Computed values

- aluminum niobate (AlNbO4) (P2/c, monoclinic): HSE06+BSE binding energy E_bind of the lowest momentum-direct exciton 0.863 eV, photon energy of the first optically allowed exciton resonance 4.088 eV, BSE refractive index at 589 nm 2.238
- Zr2TiNb6 (Fmmm, orthorhombic): HSE06 calculated band gap 0.0 eV
- Zn3InSnSe2 (R-3m, rhombohedral): PBEsol bulk modulus K 61 GPa
- MoN2F4 (P-1), +1.6% uniaxial strain along [100]: rVV10 lowest ω_opt(Γ) (< 0 if imaginary) 28.47 cm⁻¹
- ordered LaZn0.5Hg2.5Si (Amm2, orthorhombic): PBEsol V/N 22 A^3/atom
- lanthanum indate (LaInO3) (Imma, orthorhombic): rSCAN calculated direct gap E_g,dir 3.422 eV
- NbSn3S7Se (P3m1, trigonal): LDA density of states N(E) averaged over approximately E_F ± 0.4 eV 0.218 states/eV per atom
- Ti3MoGe2 (P2/m): HSE06 density of states N(E) averaged over approximately E_F ± 0.4 eV 0.563 states/eV per atom
- Sc9HfZr2 (Immm): HSE06 density of states N(E) averaged over approximately E_F ± 0.4 eV 1.241 states/eV per atom, ΔE_mix vs. I4/mmm Sc3Zr and I4/mmm Sc3Hf 0.408 meV/atom
- BaMgAg2Al2 (P-3m1, trigonal): PBEsol V/N 23 A^3/atom
- KLi2As (R3m, rhombohedral): LDA (remark: doubtful: the gap is so narrow that the bands may be inverted) electron effective mass m* 0.14 m_e
- RbScO2 (P6_3/mmc, hexagonal), -1% uniaxial strain along [1-100]: r2SCAN average lateral strain 0.208 %
- CdGa4P4Se (R3m), -1% uniaxial strain along [0001]: PBEsol (remark: without LO-TO splitting) highest optical phonon frequency at Γ 371 cm⁻¹
- AsOF (Pna2_1, orthorhombic), +2% uniaxial strain along [001]: rVV10 (remark: doubtful: it relaxed to a cell whose proportions differ from the given one's by over 8%; without LO-TO splitting) highest optical phonon frequency at Γ 728 cm⁻¹
- YInGe2O7 (C2, monoclinic): r2SCAN+D3(BJ) hole conductivity effective mass (directional harmonic mean) 1.438 m_e, maximum zone-centre vibrational frequency of the computational cell 921.3 cm⁻¹
- InScO3 (R3c, rhombohedral): PET-OMAD-S (machine-learned potential) C44 66.58 GPa, Poisson's ratio (Voigt–Reuss–Hill average) 0.333, aggregate compressional wave velocity V_P 6.652 km s⁻¹, aggregate shear-wave velocity V_S 3.330 km s⁻¹, θ_D from the mean sound velocity 483.5 K
- HfZr2Pt3In3 (Amm2): r2SCAN+rVV10 (remark: doubtful: it includes the strain energy of another functional's geometry) enthalpy of formation -0.9 eV/atom
- TaMoPd10 (C2/m, monoclinic): PET-OMat-S (machine-learned potential) G_VRH 73.39 GPa, E_Hill 193.3 GPa, Poisson's ratio (Voigt–Reuss–Hill average) 0.317, aggregate compressional wave velocity V_P 4.764 km s⁻¹, aggregate shear-wave velocity V_S 2.466 km s⁻¹, θ_D from the mean sound velocity 330.5 K
- ordered InP0.8Sb0.2 (Imm2, orthorhombic), -1.2% biaxial strain in the (100) plane: MACE-MPA-0 (machine-learned potential) V/N 28 A^3/atom
- Zr2FeAl3 (R-3m, rhombohedral): AM05 density of states N(E) averaged over approximately E_F ± 0.4 eV 0.975 states/eV per atom, DOS spin polarization near E_F -10.48 %, highest spin magnetic moment among all atomic sites 1.705 Bohr magnetons
- Ti4FeS4 (I4/m): HSE06 total magnetic moment per atom 0.2 Bohr magnetons per atom
- Na2TaBiO6 (R3, rhombohedral): HSE06 (remark: without LO-TO splitting) highest optical phonon frequency at Γ 860 cm⁻¹
- ilmenite lithium niobate, +1% biaxial strain in the (0001) plane: r2SCAN+D3(BJ)-ATM energy difference ΔE with respect to the unstrained lattice 2.277 meV/atom, avg. in-plane stress (+ = tension) 3.274 GPa
- BeCd4Se3Te2 (Imm2, orthorhombic): r2SCAN lowest ω_opt(Γ) (< 0 if imaginary) 28.23 cm⁻¹